Relaxed structures from a DFT study of these cases:
- an N vacancy with added O near the interface of SiO2 on the polar faces of Al0.25Ga0.75N
- an N vacancy near the interface of SiO2 on the polar faces of Al0.25Ga0.75N

They can include metastable forms and reference structures, such as a clean host or a free molecule. Learned potentials proposed many of the starting structures, and made any amorphous part.

A periodic cell (Al20Ga59H6N74O74Si33, charge +1), relaxed in r2SCAN:
266
Lattice="11.4786 0 0 -0.4415 11.4701 0 0.8757 -0.6175 24.9292" pbc="T T T"
N 8.496 7.173 0.491
N 2.298 8.836 0.455
N 4.626 11.062 0.593
N 9.405 4.154 0.694
N 3.295 5.716 0.733
N 0.161 6.444 0.716
N 5.422 7.931 0.694
N 6.241 4.893 0.756
N 7.788 10.322 0.848
N 1.883 0.414 0.875
N 10.376 1.13 0.936
N 7.227 1.902 0.876
N 1.036 3.394 0.857
N 10.757 9.564 0.852
N 4.136 2.696 0.963
Ga 10.294 7.712 1.231
Ga 4.095 9.3 1.216
Ga 6.796 0.082 1.349
Ga 3.748 0.847 1.309
Ga 11.156 4.698 1.343
Ga 8.033 5.405 1.253
Ga 1.921 7.032 1.271
Ga 7.223 8.513 1.304
Al 1.055 10.066 1.285
Ga 9.017 2.39 1.408
Ga 2.788 3.974 1.433
Al 5.021 6.174 1.381
Al 9.488 10.854 1.44
Al 0.596 1.656 1.46
Ga 5.914 3.17 1.504
N 8.041 5.455 3.249
N 10.281 7.728 3.218
N 4.112 9.233 3.232
N 1.107 9.99 3.208
N 6.781 0.093 3.311
N 3.733 0.86 3.296
N 0.633 1.65 3.328
N 11.177 4.695 3.294
N 5.012 6.225 3.287
N 1.978 7.02 3.266
N 7.165 8.49 3.262
N 9.451 10.8 3.318
N 8.981 2.41 3.358
N 5.916 3.211 3.422
N 2.813 4.003 3.371
Ga 1.954 0.334 3.875
Ga 10.332 1.13 3.93
Ga 4.127 2.661 3.944
Ga 1.037 3.441 3.949
Ga 9.398 4.217 3.923
Al 6.326 4.984 3.919
Al 3.268 5.756 3.909
Ga 0.17 6.489 3.872
Ga 8.522 7.229 3.889
Al 5.431 7.995 3.864
Al 2.387 8.768 3.883
Ga 10.79 9.507 3.862
Ga 7.669 10.278 3.913
Ga 4.58 11.026 3.916
Ga 7.217 1.879 3.966
N 1.947 0.351 5.832
N 6.333 4.986 5.822
N 3.241 5.769 5.82
N 5.423 8.039 5.786
N 2.413 8.752 5.822
N 10.788 9.524 5.819
N 10.331 1.123 5.873
N 7.201 1.85 5.913
N 4.123 2.662 5.895
N 1.004 3.454 5.887
N 9.452 4.226 5.878
N 0.195 6.463 5.856
N 8.534 7.258 5.851
N 7.634 10.32 5.883
N 4.609 11.02 5.905
Al 1.934 6.995 6.421
Al 4.148 9.261 6.444
Ga 9.445 10.791 6.443
Al 6.783 0.099 6.474
Ga 3.703 0.858 6.463
Ga 0.627 1.634 6.474
Ga 8.994 2.411 6.451
Ga 5.908 3.201 6.481
Ga 2.788 3.973 6.455
Al 11.193 4.71 6.451
Ga 8.091 5.476 6.51
Ga 5.019 6.259 6.498
Ga 10.315 7.754 6.455
Ga 7.187 8.515 6.491
Ga 1.066 10.044 6.459
N 11.198 4.684 8.342
N 1.942 6.98 8.332
N 6.776 0.121 8.4
N 3.688 0.9 8.449
N 0.669 1.589 8.429
N 8.99 2.397 8.379
N 5.879 3.244 8.448
N 2.824 3.933 8.399
N 10.292 7.787 8.41
N 4.187 9.249 8.386
N 1.083 10.114 8.441
N 9.454 10.782 8.388
N 8.048 5.46 8.469
N 5.07 6.267 8.506
N 7.145 8.494 8.467
Al 4.132 2.696 8.941
Ga 0.131 6.479 8.943
Ga 2.383 8.771 8.928
Ga 4.569 11.061 8.917
Ga 10.325 1.116 8.97
Ga 7.222 1.936 9.009
Ga 1.043 3.408 9.037
Ga 9.431 4.183 9.009
Ga 3.284 5.702 9.03
Ga 7.684 10.284 8.994
Al 1.974 0.387 9.061
Al 6.334 4.973 9.124
Ga 8.532 7.253 9.098
Ga 10.79 9.55 9.073
Al 5.439 8.023 9.156
N 4.108 2.739 10.78
N 10.312 1.135 10.877
N 9.445 4.119 10.921
N 0.168 6.509 10.871
N 2.381 8.712 10.876
N 7.708 10.299 10.918
N 2.037 0.408 11.038
N 7.254 1.931 10.981
N 1.006 3.323 10.989
N 3.215 5.742 11.023
N 8.553 7.259 11.043
O 4.518 11.026 11.032
N 6.327 4.954 11.092
N 10.842 9.596 11.082
Al 1.887 6.971 11.203
N 5.353 8.121 11.158
Ga 6.899 0.149 11.534
Ga 11.208 4.691 11.519
Ga 9.457 10.848 11.549
Ga 3.781 1.084 11.627
Al 0.555 1.56 11.575
Al 9.044 2.396 11.551
Ga 5.829 3.115 11.563
Ga 1.183 10.068 11.578
Ga 2.752 3.922 11.653
Ga 8.176 5.424 11.654
Ga 7.239 8.54 11.695
Al 3.952 9.335 11.699
Ga 4.982 6.23 11.807
Ga 10.345 7.75 11.754
O 5.02 1.875 13.015
O 2.764 9.812 13.117
O 11.688 0.945 13.177
O 9.276 2.122 13.244
H 2.837 3.761 13.165
O 6.84 -0.195 13.269
O 11.393 5.145 13.259
H 10.55 7.872 13.267
O 8.695 5.243 13.364
O 7.555 8.873 13.467
O 4.994 6.011 13.622
O 9.043 11.043 13.709
Si 10.269 1.08 13.961
Si 7.484 10.367 14.044
Si 10.082 5.229 14.183
O 3.229 7.658 14.525
Si 5.165 2.214 14.642
O 6.355 3.348 14.723
Si 3.026 9.248 14.688
Si 4.114 6.34 14.938
O 4.448 9.924 14.968
O 3.697 2.68 15.121
O 10.141 3.978 15.195
O 2.985 5.199 15.218
O 10.086 6.54 15.165
O 5.565 0.955 15.548
O 10.598 1.443 15.495
O 6.939 10.482 15.567
O 1.132 3.215 15.668
Si 2.666 3.725 15.814
O 7.731 5.571 15.846
O 1.896 9.518 15.807
Si 5.382 10.869 15.889
Si 11.045 2.942 16.008
Si 7.092 4.057 16.017
O 5.001 6.606 16.306
Si 8.924 6.651 16.27
O 8.628 8.252 16.506
O 10.924 9.634 16.639
O 8.098 2.998 16.712
O 5.871 4.276 17.064
Si 0.971 9.371 17.161
Si 9.473 9.371 17.346
O 2.956 3.757 17.378
O 4.903 10.542 17.38
O 10.589 3.064 17.564
Si 5.556 5.766 17.624
O 8.613 10.724 17.626
O 9.437 6.149 17.721
O 1.077 7.911 17.902
Si 9.03 2.957 18.057
O 1.45 10.515 18.226
O 6.891 6.267 18.446
Si 3.114 4.588 18.737
O 4.363 5.625 18.693
O 8.859 1.576 18.85
O 9.875 8.885 18.842
Si 8.396 5.766 18.905
Si 4.938 10.988 18.937
Si 8.476 0.021 18.96
O 8.528 4.151 19.047
O 1.809 5.515 18.965
O 4.493 0.867 19.129
O 6.907 -0.095 19.192
Si 1.369 7.041 19.272
Si 1.695 -0.392 19.754
O 3.399 3.416 19.798
O 4.457 9.694 19.804
O 2.101 1.161 19.958
O 2.59 7.788 20.022
Si 3.584 1.838 20.081
Si 9.959 9.82 20.179
O 11.2 10.842 20.166
O 8.877 6.485 20.265
O 11.554 6.864 20.253
O 8.674 10.776 20.267
Si 3.265 9.08 20.723
O 2.153 10.251 20.81
Si 10.165 7.104 21.041
O 10.037 8.697 21.318
O 4.334 1.889 21.508
O 5.788 -0.259 22.082
O 3.641 8.641 22.247
O 10.085 6.438 22.548
Si 5.251 1.158 22.596
O 5.347 4.171 23.247
O 6.15 8.635 23.165
O 11.483 4.275 23.293
O 1.543 7.315 23.256
O 6.454 1.929 23.373
O 10.2 1.91 23.392
O 8.783 4.102 23.395
O 2.753 4.7 23.354
O 7.396 6.248 23.403
O 1.556 0.881 23.506
O 4.683 6.602 23.549
Ga 6.025 10.375 23.521
O 8.211 -0.565 23.573
O 8.741 8.323 23.574
Si 2.696 8.376 23.556
O 10.348 10.343 23.62
O 4.14 0.651 23.746
Ga 7.021 3.711 23.729
Ga 1.191 5.572 23.685
Si 8.956 6.735 23.675
O 2.011 9.864 23.679
Si 10.212 3.457 23.803
Si 6.151 7.233 23.843
Ga 11.289 0.588 23.879
Si 4.205 5.07 23.856
Si 2.725 -0.055 24.04
Si 8.873 9.852 24
H 8.066 1.258 24.779
H 1.942 2.767 24.76
H 11.578 9.041 24.759
H 5.103 2.123 24.878

A periodic cell (Al20Ga59H6N74O74Si33, net moment 1 μB), relaxed in r2SCAN:
266
Lattice="11.4786 0 0 -0.4415 11.4701 0 0.8757 -0.6175 24.9292" pbc="T T T"
N 2.268 8.852 0.426
N 8.462 7.192 0.497
N 4.59 11.069 0.559
N 9.367 4.172 0.66
N 6.211 4.911 0.72
N 3.263 5.734 0.692
N 0.123 6.461 0.675
N 5.395 7.943 0.659
N 1.84 0.429 0.844
N 7.189 1.919 0.839
N 0.997 3.412 0.818
N 10.719 9.574 0.818
N 7.752 10.333 0.818
N 10.339 1.148 0.902
N 4.095 2.716 0.928
Ga 7.996 5.418 1.24
Ga 1.884 7.043 1.237
Ga 10.26 7.725 1.217
Ga 4.062 9.307 1.187
Ga 6.76 0.098 1.314
Ga 3.709 0.864 1.27
Ga 11.117 4.715 1.311
Ga 7.184 8.528 1.29
Al 1.014 10.079 1.252
Al 0.556 1.676 1.429
Ga 8.977 2.406 1.374
Ga 2.746 3.995 1.397
Al 4.986 6.188 1.351
Al 9.453 10.869 1.405
Ga 5.875 3.187 1.467
N 7.993 5.465 3.225
N 1.932 7.03 3.227
N 10.235 7.737 3.194
N 7.117 8.5 3.234
N 4.066 9.241 3.191
N 1.058 9.998 3.17
N 6.735 0.109 3.267
N 3.683 0.877 3.251
N 0.583 1.671 3.293
N 8.933 2.428 3.317
N 2.764 4.023 3.33
N 11.129 4.711 3.259
N 4.966 6.236 3.254
N 9.405 10.814 3.278
N 5.869 3.231 3.378
Ga 1.902 0.346 3.831
Al 5.383 8.004 3.841
Al 2.34 8.777 3.847
Ga 10.738 9.518 3.833
Ga 10.279 1.146 3.892
Ga 7.168 1.899 3.928
Ga 4.081 2.683 3.902
Ga 0.991 3.461 3.92
Ga 9.352 4.229 3.902
Al 6.277 4.996 3.901
Al 3.222 5.77 3.885
Ga 0.126 6.499 3.85
Ga 8.472 7.238 3.869
Ga 7.619 10.29 3.874
Ga 4.531 11.039 3.871
N 1.873 0.355 5.778
N 10.261 1.136 5.827
N 4.07 2.689 5.84
N 6.276 4.996 5.8
N 3.188 5.78 5.792
N 0.145 6.47 5.827
N 8.47 7.261 5.823
N 5.367 8.044 5.755
N 2.357 8.757 5.776
N 10.718 9.527 5.784
N 7.571 10.323 5.827
N 4.548 11.032 5.84
N 7.143 1.871 5.862
N 0.953 3.473 5.854
N 9.398 4.238 5.851
Al 6.724 0.114 6.414
Ga 3.641 0.88 6.386
Ga 0.556 1.651 6.421
Ga 8.928 2.424 6.43
Ga 2.739 3.986 6.441
Al 11.137 4.72 6.437
Al 1.884 7.004 6.403
Ga 10.251 7.749 6.422
Al 4.093 9.276 6.41
Ga 1.004 10.04 6.406
Ga 9.369 10.804 6.401
Ga 5.85 3.21 6.468
Ga 8.031 5.48 6.5
Ga 4.963 6.268 6.494
Ga 7.127 8.526 6.471
N 6.731 0.143 8.298
N 3.576 0.95 8.325
N 11.137 4.693 8.325
N 1.888 6.989 8.309
N 4.129 9.261 8.327
N 9.355 10.792 8.337
N 0.573 1.61 8.363
N 8.921 2.413 8.352
N 5.815 3.247 8.431
N 2.77 3.95 8.388
N 10.214 7.762 8.368
N 7.08 8.499 8.441
N 0.996 10.094 8.382
N 7.982 5.454 8.457
N 5.009 6.268 8.497
Al 1.878 0.391 8.916
Ga 10.242 1.12 8.932
Al 4.071 2.698 8.925
Ga 0.081 6.489 8.933
Ga 2.348 8.783 8.9
Ga 4.508 11.118 8.899
Ga 7.157 1.92 9.007
Ga 0.986 3.414 9.007
Ga 9.369 4.185 9.013
Ga 3.223 5.716 9.047
Ga 10.668 9.537 8.977
Ga 7.576 10.309 8.975
Al 6.271 4.969 9.137
Ga 8.453 7.247 9.088
Al 5.367 8.038 9.144
N 10.255 1.117 10.838
N 4.061 2.659 10.787
N 1.915 0.365 10.858
N 9.394 4.106 10.931
N 11.592 6.511 10.856
N 2.307 8.732 10.858
N 7.577 10.316 10.899
N 7.216 1.901 10.952
N 0.963 3.313 10.955
N 3.153 5.731 11.049
N 8.473 7.24 11.033
N 10.674 9.562 10.97
N 6.276 4.938 11.112
N 5.294 8.077 11.123
Ga 3.742 0.859 11.251
Al 1.824 6.981 11.262
Ga 0.993 10.045 11.262
Al 0.511 1.545 11.493
Ga 11.168 4.682 11.508
Ga 9.338 10.846 11.506
Ga 6.743 0.147 11.622
Al 8.992 2.362 11.554
Ga 5.801 3.087 11.605
Ga 2.715 3.862 11.668
Ga 8.134 5.409 11.698
Ga 10.257 7.736 11.723
Ga 7.157 8.546 11.666
O 4.426 10.915 11.743
Ga 4.941 6.224 11.826
Al 3.887 9.183 11.868
O 11.758 0.931 13.103
O 5.303 2.144 13.114
O 9.364 2.115 13.232
H 2.803 3.739 13.183
O 11.431 5.162 13.235
H 10.485 7.895 13.229
O 2.899 9.012 13.328
O 7.097 0.049 13.356
O 8.752 5.287 13.4
O 7.52 8.943 13.416
O 4.977 6.28 13.66
O 9.165 11.004 13.717
Si 10.365 1.06 13.925
Si 7.564 10.414 14.057
Si 10.15 5.231 14.208
Si 5.377 2.335 14.715
Si 3.17 9.141 14.933
O 6.494 3.51 14.951
O 4.355 10.237 14.981
Si 4.343 6.312 15.149
O 3.867 2.679 15.197
O 10.282 3.969 15.21
O 3.152 5.196 15.231
O 10.201 6.524 15.221
O 10.752 1.431 15.447
O 3.629 7.717 15.474
O 5.831 1.085 15.629
O 6.974 10.419 15.571
O 1.293 3.217 15.662
Si 2.824 3.728 15.833
O 1.893 9.538 15.858
Si 5.462 10.972 15.901
Si 11.209 2.916 15.983
O 7.974 5.457 16.074
Si 7.317 3.962 16.263
O 5.393 6.215 16.404
Si 9.107 6.606 16.396
O 8.702 8.185 16.6
O 10.928 9.653 16.706
O 8.363 2.848 16.794
Si 0.988 9.404 17.201
O 3.112 3.803 17.403
Si 9.498 9.344 17.424
O 5.03 10.615 17.411
O 6.236 4.054 17.48
O 10.835 2.982 17.57
O 8.593 10.666 17.712
Si 5.819 5.576 17.845
O 9.685 6.177 17.851
O 1.096 7.963 17.982
Si 9.303 2.862 18.128
O 1.452 10.567 18.255
O 7.121 6.18 18.648
Si 3.228 4.619 18.769
O 4.545 5.571 18.828
O 1.945 5.584 18.94
O 9.927 8.866 18.918
Si 5.454 -0.39 18.957
O 9.133 1.503 18.968
Si 8.653 5.701 19.013
Si 8.542 0.008 19.051
O 4.509 0.922 19.134
O 8.842 4.088 19.099
O 6.962 0.069 19.265
Si 1.485 7.086 19.307
Si 1.704 -0.36 19.779
O 3.378 3.443 19.847
O 4.533 9.785 19.832
O 2.108 1.189 19.988
O 2.729 7.835 20.015
Si 3.588 1.868 20.095
Si 10.011 9.8 20.247
O 11.211 10.873 20.214
O 9.091 6.402 20.394
O 11.737 6.858 20.37
O 8.676 10.69 20.353
Si 3.34 9.149 20.73
O 2.184 10.277 20.813
Si 10.343 7.096 21.143
O 10.184 8.688 21.385
O 4.333 1.914 21.523
O 5.782 -0.24 22.073
O 3.669 8.713 22.271
Si 5.243 1.168 22.599
O 10.21 6.472 22.673
O 6.173 8.638 23.122
O 5.33 4.186 23.214
O 1.559 7.321 23.207
O 8.77 4.118 23.346
O 11.495 4.233 23.269
O 2.734 4.724 23.314
O 6.439 1.945 23.378
O 10.155 1.914 23.366
O 7.413 6.262 23.38
O 1.528 0.897 23.468
O 4.685 6.614 23.505
O 8.739 8.338 23.54
Si 2.681 8.402 23.536
Ga 5.999 10.368 23.502
O 8.182 -0.552 23.55
Ga 1.16 5.583 23.646
O 10.318 10.364 23.599
O 4.116 0.644 23.73
Ga 7.007 3.736 23.702
Si 8.968 6.756 23.686
O 1.959 9.873 23.659
Ga 11.261 0.607 23.849
Si 10.19 3.463 23.77
Si 4.187 5.089 23.816
Si 6.153 7.24 23.808
Si 2.688 -0.045 24.012
Si 8.845 9.867 23.975
H 8.025 1.275 24.742
H 1.898 2.787 24.722
H 11.539 9.044 24.726
H 5.065 2.152 24.844

A periodic cell (Al20Ga59H6N74O74Si33, charge +1), relaxed in HSE06:
266
Lattice="11.4786 0 0 -0.4415 11.4701 0 0.8757 -0.6175 24.9292" pbc="T T T"
N 8.502 7.181 0.495
N 2.308 8.84 0.466
N 4.632 11.068 0.608
N 9.411 4.16 0.704
N 3.301 5.72 0.738
N 0.17 6.447 0.727
N 5.428 7.938 0.706
N 6.245 4.897 0.763
N 1.891 0.416 0.89
N 10.379 1.137 0.948
N 7.231 1.908 0.889
N 1.043 3.397 0.868
N 10.765 9.568 0.861
N 7.792 10.324 0.864
N 4.144 2.697 0.973
Ga 10.301 7.716 1.237
Ga 4.101 9.305 1.224
Ga 3.755 0.851 1.323
Ga 8.036 5.413 1.253
Ga 1.929 7.037 1.277
Ga 7.228 8.514 1.31
Al 1.062 10.068 1.291
Ga 6.802 0.087 1.359
Ga 9.02 2.397 1.416
Ga 2.797 3.977 1.436
Ga 11.162 4.702 1.35
Al 5.026 6.178 1.386
Al 9.496 10.859 1.445
Al 0.6 1.658 1.467
Ga 5.918 3.176 1.515
N 8.045 5.46 3.25
N 10.284 7.73 3.222
N 4.116 9.238 3.237
N 1.113 9.992 3.214
N 6.784 0.097 3.318
N 3.738 0.864 3.305
N 0.637 1.653 3.334
N 11.18 4.699 3.3
N 5.015 6.229 3.29
N 1.982 7.024 3.27
N 7.169 8.493 3.266
N 9.455 10.803 3.323
N 8.984 2.414 3.365
N 5.92 3.215 3.43
N 2.818 4.008 3.375
Ga 1.959 0.336 3.875
Ga 10.335 1.133 3.928
Ga 4.131 2.667 3.948
Ga 1.04 3.447 3.949
Ga 9.401 4.221 3.924
Al 6.331 4.988 3.921
Al 3.271 5.761 3.912
Ga 0.175 6.492 3.874
Ga 8.524 7.232 3.891
Al 5.434 7.998 3.865
Al 2.394 8.768 3.886
Ga 10.794 9.508 3.862
Ga 7.671 10.281 3.913
Ga 4.585 11.029 3.921
Ga 7.221 1.882 3.97
N 1.949 0.353 5.831
N 6.336 4.989 5.822
N 3.243 5.771 5.821
N 5.426 8.04 5.785
N 2.415 8.754 5.824
N 10.79 9.526 5.818
N 10.333 1.126 5.871
N 7.203 1.852 5.915
N 4.125 2.665 5.897
N 1.007 3.456 5.885
N 9.453 4.229 5.877
N 0.198 6.466 5.856
N 8.535 7.261 5.85
N 7.636 10.321 5.881
N 4.61 11.022 5.907
Ga 8.997 2.413 6.447
Al 11.196 4.711 6.446
Al 1.937 6.996 6.419
Al 4.152 9.262 6.439
Ga 9.447 10.793 6.437
Al 6.785 0.101 6.471
Ga 3.704 0.861 6.46
Ga 0.629 1.636 6.469
Ga 5.909 3.204 6.477
Ga 2.789 3.975 6.451
Ga 8.093 5.479 6.506
Ga 5.022 6.262 6.493
Ga 10.316 7.756 6.451
Ga 7.188 8.518 6.487
Ga 1.067 10.047 6.454
N 11.199 4.683 8.335
N 1.944 6.981 8.331
N 6.776 0.122 8.396
N 3.689 0.9 8.444
N 0.67 1.59 8.423
N 8.991 2.398 8.373
N 5.88 3.246 8.443
N 2.824 3.935 8.393
N 10.291 7.787 8.403
N 4.189 9.251 8.379
N 1.083 10.116 8.434
N 9.453 10.782 8.381
N 8.048 5.461 8.463
N 5.072 6.269 8.496
N 7.146 8.496 8.461
Al 4.132 2.697 8.931
Ga 0.129 6.479 8.93
Ga 2.386 8.775 8.914
Ga 4.57 11.062 8.906
Ga 10.325 1.116 8.958
Ga 7.223 1.937 8.999
Ga 1.044 3.408 9.027
Ga 9.43 4.184 8.998
Ga 3.289 5.702 9.02
Ga 7.683 10.286 8.984
Al 1.974 0.39 9.052
Al 6.333 4.976 9.118
Ga 8.53 7.253 9.091
Al 5.44 8.023 9.147
Ga 10.788 9.551 9.063
N 4.107 2.738 10.768
N 10.31 1.132 10.862
N 9.444 4.122 10.908
N 0.169 6.508 10.856
N 2.378 8.716 10.861
N 7.708 10.301 10.906
N 2.039 0.408 11.03
N 7.253 1.931 10.968
N 1.003 3.324 10.978
N 3.215 5.745 11.008
N 8.55 7.257 11.033
O 4.514 11.026 11.02
N 6.323 4.955 11.085
N 5.352 8.12 11.146
N 10.838 9.598 11.068
Al 1.887 6.973 11.168
Ga 6.899 0.148 11.518
Al 9.045 2.397 11.531
Ga 5.828 3.115 11.544
Ga 11.206 4.692 11.509
Ga 1.176 10.067 11.547
Ga 9.455 10.849 11.54
Ga 3.783 1.084 11.611
Al 0.551 1.56 11.556
Ga 2.751 3.924 11.634
Ga 8.174 5.423 11.644
Ga 10.345 7.748 11.736
Ga 7.238 8.543 11.68
Al 3.949 9.331 11.688
Ga 4.978 6.233 11.797
O 5.011 1.886 13.004
O 2.784 9.775 13.114
O 6.829 -0.2 13.25
O 11.683 0.937 13.153
O 9.283 2.128 13.22
H 2.843 3.759 13.151
O 11.375 5.154 13.244
H 10.553 7.869 13.255
O 8.687 5.234 13.354
O 7.554 8.883 13.448
O 4.978 6.031 13.613
O 9.032 11.053 13.679
Si 10.268 1.083 13.936
Si 7.476 10.373 14.025
Si 10.071 5.226 14.174
Si 5.155 2.207 14.634
O 3.22 7.645 14.572
O 6.34 3.34 14.735
Si 3.024 9.234 14.693
Si 4.112 6.327 14.942
O 4.438 9.914 14.99
O 3.687 2.663 15.118
O 10.15 3.978 15.186
O 2.99 5.178 15.205
O 10.064 6.534 15.156
O 5.556 0.944 15.53
O 10.6 1.442 15.466
O 6.937 10.487 15.547
O 1.132 3.204 15.667
Si 2.663 3.713 15.81
O 7.721 5.554 15.848
O 1.879 9.516 15.795
Si 5.382 10.866 15.885
Si 11.045 2.933 15.994
Si 7.087 4.041 16.024
O 5.004 6.568 16.31
Si 8.912 6.635 16.268
O 8.62 8.233 16.515
O 10.913 9.614 16.639
O 8.104 2.988 16.706
O 5.88 4.251 17.084
Si 0.964 9.363 17.152
Si 9.465 9.354 17.348
O 2.952 3.758 17.372
O 4.927 10.554 17.384
O 10.589 3.043 17.55
Si 5.558 5.741 17.632
O 8.601 10.702 17.629
O 9.429 6.128 17.714
O 1.083 7.91 17.906
Si 9.033 2.942 18.049
O 1.437 10.514 18.21
O 6.892 6.244 18.454
Si 3.111 4.577 18.735
O 4.366 5.604 18.698
O 8.859 1.56 18.836
O 9.871 8.876 18.842
Si 8.398 5.744 18.903
Si 4.947 10.983 18.943
Si 8.477 0.008 18.959
O 8.537 4.131 19.042
O 1.81 5.508 18.964
O 4.502 0.859 19.138
O 6.912 -0.107 19.212
Si 1.374 7.035 19.27
Si 1.694 -0.406 19.74
O 3.388 3.399 19.789
O 4.457 9.689 19.804
O 2.108 1.141 19.956
O 2.602 7.77 20.018
Si 3.586 1.826 20.082
Si 9.961 9.812 20.173
O 11.202 10.829 20.158
O 8.889 6.465 20.256
O 11.56 6.864 20.254
O 8.683 10.774 20.264
Si 3.265 9.066 20.716
O 2.145 10.225 20.787
Si 10.166 7.098 21.034
O 10.031 8.69 21.31
O 4.329 1.886 21.51
O 5.796 -0.243 22.106
O 3.635 8.64 22.244
O 10.074 6.447 22.545
Si 5.245 1.168 22.606
O 5.365 4.211 23.241
O 6.149 8.645 23.188
O 11.482 4.295 23.308
O 1.557 7.319 23.28
O 10.217 1.925 23.404
O 6.433 1.952 23.388
O 8.787 4.107 23.413
O 2.768 4.708 23.365
O 7.4 6.263 23.415
O 1.56 0.879 23.535
Ga 6.034 10.385 23.536
O 8.217 -0.558 23.602
O 4.682 6.622 23.57
O 8.742 8.334 23.585
Si 2.709 8.378 23.566
Ga 7.024 3.723 23.735
Ga 1.207 5.575 23.697
Si 8.958 6.747 23.679
O 2.032 9.867 23.696
O 10.35 10.349 23.652
O 4.14 0.66 23.757
Si 10.218 3.469 23.814
Ga 11.291 0.595 23.891
Si 4.216 5.086 23.863
Si 6.155 7.243 23.858
Si 8.877 9.857 24.022
Si 2.733 -0.052 24.059
H 8.068 1.262 24.794
H 1.946 2.76 24.774
H 11.586 9.051 24.771
H 5.122 2.114 24.89
